## CaMgZn2In in I-4m2, on the lattice of CaMgZn2Al
SG4 results
N(E) within ~0.2 eV of E<sub>F</sub>: 0.459 states/eV per atom